| formula | symmetry | method | remark | average electron effective mass [m_0] |
|---|---|---|---|---|
| RbHgBiBr$_{5}$Cl | P1 | DFT (r2SCAN) | - | 0.87 |
| Cs2AlBr5 | P4/mmm | DFT (PBEsol) | - | 0.50 |
| K2PbSnSb2 | P3m1 | DFT (LDA) | doubtful: the gap is so narrow that the bands may be inverted | 0.23 |
| Ge$_{9}$Si$_{5}$ | R3m | DFT (LDA) | - | 0.25 |
| Mg2ZnS2Se | Cmc21 | DFT (PBEsol) | - | 0.20 |
| Zn3AsI3 | Pm | DFT (LDA) | - | 0.13 |
| La$_{2}$TiO$_{5}$ | Cmcm | DFT (r2SCAN) | doubtful | 1.72 |
| PbLa2SnO6 | R3 | r2SCAN+rVV10 | - | 1.68 |
| Mg2CdZnSe3S | Cm | DFT (r2SCAN) | - | 0.18 |
| CuInCl$_{4}$ | I$\bar{4}$ | DFT (PBEsol) | - | 0.48 |
| SrMgTl$_{2}$Cl$_{6}$ | R$\bar{3}$ | r2SCAN+rVV10+SOC | doubtful | 0.94 |
| In$_{2}$Al$_{2}$SbAs$_{3}$ | P$\bar{4}$m2 | DFT (r2SCAN) | - | 0.07 |